Simulation summary

SCAN run on rhombohedral SnSi6Ge7 [R3, No. 146], -0.8% biaxial strain in the (0001) plane finished: computed band gap = 0.8 eV
GW (G₀W₀@PBE) run on orthorhombic SiGe [Pmma, No. 51] finished: computed band gap = 0.8 eV [observed: Si0.5Ge0.5 (alloy, amorphous): optical gap = 1.43 eV (film, hydrogenated a-Si,Ge:H, about 50 at.% Ge, magnetron sputtered, Tauc plot)]
LAK run on In4GaAsSb4 [R-3m], at 0.5 GPa finished: computed band gap = 0.0 eV
HSE06 run on hexagonal Cu2SeTe [P-6m2, No. 187] finished: computed band gap = 0.0 eV
HSE06@PBE run on NaSi [C2/c], +2.4% biaxial strain in the (001) plane, other dimensions held finished: computed band gap = 1.6 eV
r2SCAN run on rhombohedral Pt4GeSi3 [R3, No. 146], on the lattice of Co4GeSi3 finished: computed band gap = 0.0 eV
PBE run on monoclinic TaNbO5 [Pm, No. 6] finished: computed band gap = 1.8 eV
HSE06 run on orthorhombic TaVO5 [Cmcm, No. 63], at 6 GPa finished: computed band gap = 2.5 eV